First-principles data

bare Rh(111), surface Rh atom (bonded to 9 Rh, and to 2 C of the adsorbate; 0.1 Å above the adsorbate-free surface's top heavy atom) beside intact adsorbed C2H2, coverage 1.01 per nm² by r²SCAN ΔSCF on r²SCAN+rVV10 geometries → core-level Rh 3d5/2 binding energy (from the Fermi level, calibrated to one measured line) 307.21 eV, core-level Rh 3d5/2 binding-energy shift (relative to the substrate's own line) -0.01 eV, initial-state part of the Rh 3d5/2 shift (relative to the substrate's own line) -0.20 eV, final-state (screening) part of the Rh 3d5/2 shift (relative to the substrate's own line) 0.19 eV